Calculated properties

With r2SCAN+rVV10 shifted to the HSE06 gap, we obtain for Cs2AuCl [Cmcm, #63] a calculated E_onset − Eg of 0.66 eV, a direct absorption onset at α = 10 μm⁻¹ of 1.72 eV, a direct contribution to the absorption coefficient at 589 nm of 11 per μm and an ideal solar conversion efficiency of a 0.5 micron thick PV cell without phonon-assisted absorption of 16.0 %.
With r2SCAN shifted to the HSE06 gap, we obtain for Sr10MgRu4O20 [I4/m, #87] a calculated E_onset − Eg of 0.12 eV, a direct absorption onset at α = 10 μm⁻¹ of 1.20 eV, a direct contribution to the absorption coefficient at 589 nm of 27 per μm and an ideal solar conversion efficiency of a 0.5 micron thick PV cell without phonon-assisted absorption of 23.7 %.
Calculations on BaScIrO6 [P312] with r2SCAN shifted to the HSE06 gap yield a calculated E_onset − Eg of 0.11 eV, a direct absorption onset at α = 10 μm⁻¹ of 1.40 eV, a direct contribution to the absorption coefficient at 589 nm of 1.6 per μm and an ideal solar conversion efficiency of a 0.5 micron thick PV cell without phonon-assisted absorption of 29.6 %.
With r2SCAN+rVV10 shifted to the HSE06 gap, we obtain for C18H14N2O [C2/c, #15] a calculated E_onset − Eg of 0.03 eV, a direct absorption onset at α = 10 μm⁻¹ of 2.77 eV, a direct contribution to the absorption coefficient at 589 nm of 0.00 per μm and an ideal solar conversion efficiency of a 0.5 micron thick PV cell without phonon-assisted absorption of 9.2 %.
With r2SCAN+rVV10 shifted to the HSE06 gap, we obtain for Rb2PbI2Br2 [I4/mmm, #139] a calculated E_onset − Eg of 0.00 eV, a direct absorption onset at α = 10 μm⁻¹ of 3.54 eV, a direct contribution to the absorption coefficient at 589 nm of 0.00 per μm and an ideal solar conversion efficiency of a 0.5 micron thick PV cell without phonon-assisted absorption of 9.8 %.
Calculations on Ca2MnTcN4 [Pmmn, #59] with r2SCAN shifted to the HSE06 gap yield a calculated E_onset − Eg of 0.28 eV, a direct absorption onset at α = 10 μm⁻¹ of 1.37 eV, a direct contribution to the absorption coefficient at 589 nm of 17 per μm and an ideal solar conversion efficiency of a 0.5 micron thick PV cell without phonon-assisted absorption of 23.0 %.
With r2SCAN shifted to the HSE06 gap, we obtain for ScCmSe3 [Cmcm, #63] a calculated E_onset − Eg of 0.87 eV, a direct absorption onset at α = 10 μm⁻¹ of 2.59 eV, a direct contribution to the absorption coefficient at 589 nm of 4.6 per μm and an ideal solar conversion efficiency of a 0.5 micron thick PV cell without phonon-assisted absorption of 12.5 %.
Calculations on GaAtBr [P1, #1] with r2SCAN+rVV10 shifted to the HSE06 gap yield a calculated E_onset − Eg of 0.13 eV, a direct absorption onset at α = 10 μm⁻¹ of 2.96 eV, a direct contribution to the absorption coefficient at 589 nm of 0.00 per μm and an ideal solar conversion efficiency of a 0.5 micron thick PV cell without phonon-assisted absorption of 11.8 %.
Calculations on Pb2SICl [P3m1, #156] with r2SCAN shifted to the HSE06 gap + spin-orbit coupling yield a calculated E_onset − Eg of 0.59 eV, a direct absorption onset at α = 10 μm⁻¹ of 2.76 eV, a direct contribution to the absorption coefficient at 589 nm of 0.63 per μm and an ideal solar conversion efficiency of a 0.5 micron thick PV cell without phonon-assisted absorption of 13.4 %.
Calculations on TlCd3(CO3)4 [R32, #155] with r2SCAN shifted to the HSE06 gap yield a calculated E_onset − Eg of 0.11 eV, a direct absorption onset at α = 10 μm⁻¹ of 1.22 eV, a direct contribution to the absorption coefficient at 589 nm of 5.4 per μm and an ideal solar conversion efficiency of a 0.5 micron thick PV cell without phonon-assisted absorption of 20.5 %.
Calculations on Rb3Ac2USe6 [C2/m, #12] with r2SCAN+rVV10 shifted to the HSE06 gap yield a calculated E_onset − Eg of 0.04 eV, a direct absorption onset at α = 10 μm⁻¹ of 4.11 eV, a direct contribution to the absorption coefficient at 589 nm of 4.3 per μm and an ideal solar conversion efficiency of a 0.5 micron thick PV cell without phonon-assisted absorption of 28.8 %.
Calculations on HgCd3Te4 [P-4m2, #115] with r2SCAN+rVV10 shifted to the HSE06 gap yield a calculated E_onset − Eg of 0.03 eV, a direct absorption onset at α = 10 μm⁻¹ of 2.29 eV, a direct contribution to the absorption coefficient at 589 nm of 7.7 per μm and an ideal solar conversion efficiency of a 0.5 micron thick PV cell without phonon-assisted absorption of 31.5 %.